First-principles data

RPBE ΔSCF on r2SCAN+rVV10 geometries gives a surface Ti atom (bonded to 6 Si, and to N of the adsorbate; 0.1 Å below the adsorbate-free surface's top heavy atom) beside adsorbed atomic N on clean C54 TiSi2(001) surface (coverage = 0.64/nm2) (remark: its lab check passed, but had no case like this; the thin slab distorts; the surface is metastable, as it has a lower form; its calibration, in a metal, may not carry over) a core-level Ti 2p3/2 binding energy (from the Fermi level, calibrated to one measured line) of 453.89 eV.
r2SCAN ΔSCF on r2SCAN+rVV10 geometries gives a surface Ti atom (bonded to 3 O, and to Cl of the adsorbate; 0.6 Å above the adsorbate-free surface's top heavy atom) beside adsorbed atomic Cl on O/TiN(111) (1 ML in bulk-continuation N sites, 1/3 of the O present as OH) (coverage = 1.08/nm2) (remark: its lab check passed, but had no case like this; an idealized termination; its calibration, in a metal, may not carry over; a bond of the surface opens) a core-level Ti 2p3/2 binding energy (from the Fermi level, calibrated to one measured line) of 455.71 eV.